r2SCAN+rVV10 run on Au2BiSb2 (R-3m) finished: R(450 nm) = 61 %, R(550 nm) = 58 %, R(633 nm) = 63 %, R(650 nm) = 63 %
r2SCAN run on PdTi2S4 (Fd-3m) finished: R(450 nm) = 35 %, R(550 nm) = 45 %, R(633 nm) = 55 %, R(650 nm) = 55 %
r2SCAN run on Au8Zn2Al3 (Cmmm) finished: R(450 nm) = 73 %, R(550 nm) = 79 %, R(633 nm) = 82 %, R(650 nm) = 82 %
r2SCAN run on RhIr4 (R-3m) finished: R(450 nm) = 77 %, R(550 nm) = 75 %, R(633 nm) = 76 %, R(650 nm) = 76 %
r2SCAN run on La2Pt4ZnGe3 (P-4m2) finished: R(450 nm) = 42 %, R(550 nm) = 44 %, R(633 nm) = 48 %, R(650 nm) = 48 %
r2SCAN run on ZrTaB2 (Amm2) finished: R(450 nm) = 42 %, R(550 nm) = 47 %, R(633 nm) = 50 %, R(650 nm) = 51 %
r2SCAN run on CaCu6Sb4 (P-6) finished: R(450 nm) = 53 %, R(550 nm) = 56 %, R(633 nm) = 55 %, R(650 nm) = 56 %
r2SCAN run on Sr4Au5Zn2 (P2/m) finished: R(450 nm) = 50 %, R(550 nm) = 50 %, R(633 nm) = 51 %, R(650 nm) = 53 %
r2SCAN run on RhPtSn2 (Pmc2_1) finished: R(450 nm) = 50 %, R(550 nm) = 52 %, R(633 nm) = 55 %, R(650 nm) = 55 %
r2SCAN+rVV10 run on Cs2Pd2Au (R-3m) finished: R(450 nm) = 31 %, R(550 nm) = 36 %, R(633 nm) = 40 %, R(650 nm) = 41 %
r2SCAN run on YCu3Ga4 (P4/mmm) finished: R(450 nm) = 60 %, R(550 nm) = 56 %, R(633 nm) = 59 %, R(650 nm) = 60 %
r2SCAN+rVV10 run on BaYb2Sb2 (P-3m1) finished: R(450 nm) = 31 %, R(550 nm) = 30 %, R(633 nm) = 28 %, R(650 nm) = 27 %
r2SCAN run on Zr2Rh (Pnma) finished: R(450 nm) = 46 %, R(550 nm) = 49 %, R(633 nm) = 51 %, R(650 nm) = 51 %
r2SCAN run on ZrRuZn2 (Pmmn) finished: R(450 nm) = 53 %, R(550 nm) = 55 %, R(633 nm) = 56 %, R(650 nm) = 56 %
r2SCAN run on Ti3PtGa2 (P4/mmm) finished: R(450 nm) = 48 %, R(550 nm) = 52 %, R(633 nm) = 54 %, R(650 nm) = 54 %
r2SCAN run on ScHf (Pmmn) finished: R(450 nm) = 56 %, R(550 nm) = 55 %, R(633 nm) = 49 %, R(650 nm) = 48 %
r2SCAN run on Y2ScCu3Ga4 (P-4m2) finished: R(450 nm) = 46 %, R(550 nm) = 61 %, R(633 nm) = 61 %, R(650 nm) = 61 %
r2SCAN run on LaZrNi2As2 (P-3m1) finished: R(450 nm) = 39 %, R(550 nm) = 41 %, R(633 nm) = 44 %, R(650 nm) = 44 %
r2SCAN run on Sc2Nb3Si3 (Amm2) finished: R(450 nm) = 48 %, R(550 nm) = 52 %, R(633 nm) = 54 %, R(650 nm) = 54 %
r2SCAN run on CrNi2Ir (P4/mmm) finished: R(450 nm) = 69 %, R(550 nm) = 68 %, R(633 nm) = 67 %, R(650 nm) = 66 %
r2SCAN run on Sr2Sc2Ge2O (I4/mmm) finished: R(450 nm) = 43 %, R(550 nm) = 37 %, R(633 nm) = 38 %, R(650 nm) = 40 %
r2SCAN run on ScNi5 (P6/mmm) finished: R(450 nm) = 58 %, R(550 nm) = 61 %, R(633 nm) = 62 %, R(650 nm) = 62 %
r2SCAN run on MgHf2Ti3N6 (C2/m) finished: R(450 nm) = 20 %, R(550 nm) = 42 %, R(633 nm) = 64 %, R(650 nm) = 66 %
r2SCAN run on Ni4Rh4Ga (I4/mmm) finished: R(450 nm) = 64 %, R(550 nm) = 69 %, R(633 nm) = 73 %, R(650 nm) = 74 %
r2SCAN run on Mn2Co3Zn3 (Pmmm) finished: R(450 nm) = 53 %, R(550 nm) = 57 %, R(633 nm) = 60 %, R(650 nm) = 61 %
r2SCAN run on Pd2Ag2Zn (I4/mmm) finished: R(450 nm) = 53 %, R(550 nm) = 61 %, R(633 nm) = 60 %, R(650 nm) = 61 %
r2SCAN run on Ti4SnSiC2 (P-6m2) finished: R(450 nm) = 47 %, R(550 nm) = 49 %, R(633 nm) = 46 %, R(650 nm) = 46 %
r2SCAN run on Ba2AgGa (P2_1/m) finished: R(450 nm) = 40 %, R(550 nm) = 49 %, R(633 nm) = 56 %, R(650 nm) = 56 %
r2SCAN run on Sc2MgAu4Zn (R-3m) finished: R(450 nm) = 39 %, R(550 nm) = 51 %, R(633 nm) = 70 %, R(650 nm) = 74 %
r2SCAN run on HfPdAgZn (F-43m) finished: R(450 nm) = 38 %, R(550 nm) = 31 %, R(633 nm) = 55 %, R(650 nm) = 59 %
r2SCAN run on MoRuP (P-62m) finished: R(450 nm) = 53 %, R(550 nm) = 59 %, R(633 nm) = 59 %, R(650 nm) = 60 %
r2SCAN run on Sc4IrAg3 (P4/mmm) finished: R(450 nm) = 34 %, R(550 nm) = 35 %, R(633 nm) = 47 %, R(650 nm) = 50 %